Calculated properties

crystal & theory & remark & result \\
\hline
substitutional Ga on the S site in freestanding 2H-WS2 monolayer & rev-vdW-DF2 & a lower bound, as the guest's own compounds aren't counted; not checked against measurements & neutral defect formation energy under W-rich conditions, with μ_Ga referenced to solid Ga 2.17 eV; neutral defect formation energy under S-rich conditions, with μ_Ga referenced to solid Ga 3.42 eV \\
substitutional Ti on the Se site in freestanding 2H-MoSe2 monolayer & rev-vdW-DF2 & a lower bound, as the guest's own compounds aren't counted; not checked against measurements & defect formation energy in the neutral charge state, Mo-rich limit, hcp Ti reference 1.55 eV; defect formation energy in the neutral charge state, Se-rich limit, hcp Ti reference 2.47 eV \\
a vacancy of W beside an adatom of H in free-standing monolayer 2H-WSe2 & r2SCAN+rVV10 & a lower bound, as the guest's own compounds aren't counted; not checked against measurements & neutral dopant formation energy in W-rich conditions with H2(g) as the H reference 5.23 eV; neutral dopant formation energy in Se-rich conditions with H2(g) as the H reference 3.61 eV \\
substitutional Cu on the S site in freestanding 2H-MoS2 monolayer & hybrid DFT (HSE06) & not checked against measurements & formation energy when neutral (from fcc Cu and α-S) 3.38 eV \\